r²SCAN+rVV10 predicts that the hexagonal Sr (0001)/B1 LiF (100) interface has a smallest cross-interface atomic separation of 3.23 Å and an interfacial dipole shift of 1.06 eV.
r²SCAN+rVV10 gives Fm-3m Pt(111) on R-3 ZnTiO3(10-14) a smallest cross-interface atomic separation of 1.97 Å and an interfacial dipole shift of 0.364 eV.
r²SCAN+rVV10 gives the cubic ScN (100)/cubic SiC2N4 (100) interface, coincidence cell 2 a smallest cross-interface atomic separation of 1.73 Å.
r²SCAN+rVV10 predicts that the tetragonal Ti5Si4 (001)/anti-K2NiF4-type Ca4Bi2O (001) interface has a smallest cross-interface atomic separation of 2.77 Å and an interfacial dipole shift of -0.0790 eV.
r²SCAN+rVV10 predicts that Immm V3B4(110) on Pm-3m BaSnO3(100), fit 2 has a smallest cross-interface atomic separation of 1.41 Å and an interfacial dipole shift of 0.979 eV.
r²SCAN+rVV10 predicts that Fd-3m ScNi2(111) on Fm-3m CaO(100), fit 2 has a smallest cross-interface atomic separation of 2.10 Å and an interfacial dipole shift of 2.58 eV.
r²SCAN+rVV10 gives the face-centered cubic Au (100)/tetragonal ZnGa2Se4 (001) interface a smallest cross-interface atomic separation of 2.54 Å and an interfacial dipole shift of -0.578 eV.
r²SCAN+rVV10 gives Fm-3m CaO(100) on Ia-3 In2O3(100) a smallest cross-interface atomic separation of 2.01 Å.